First-principles data

Within PBEsol ΔSCF on r²SCAN geometries, the complex formed by substitutional Mg on the Ga site and substitutional O on the N site in wurtzite GaN (charge 0, atom: O with 3 Ga at 1.99 to 2.00 Å and 1 Mg at 2.05 Å, part of the defect) (remark: such values missed their lab check) is found to have an O 1s core-level binding energy shift relative to substitutional O on the N site in charge state +1 of -0.57 eV.
A free-standing 1.31 nm diameter [111] nanowire of Au (space group Fm-3m) (55 atoms per repeat, 300 K, current along the wire, by projection on atomic spheres) was studied in r2SCAN meta-GGA, where its fraction of the ballistic conductance carried by undercoordinated atoms equals 67.0 %.